First-principles data

When a neutral Cr-on-Pd antisite in a sheet of CrPd2O6 (27-atom cell) is calculated with HSE06 hybrid DFT (remark: doubtful), the calculated widest gap near the Fermi level is 1.776 eV.
When the (010) surface of Sc7Rh2Se2 in Imm2 (7.0 Å film) is calculated with vdW-DF3-opt2, the density of states within about 0.2 eV of the Fermi level is 1.271 states/eV per atom.
We ran mBEEF on the (110) surface of MgPtIn in F-43m (11.1 Å film) (remark: doubtful: it includes the strain energy of another functional's geometry) and found that its surface energy is 0.96 J/m².
We ran r²SCAN+SOC on Ir5Pt in No. 65 and found that its density of states within about 0.2 eV of the Fermi level is 0.963 states/eV per atom.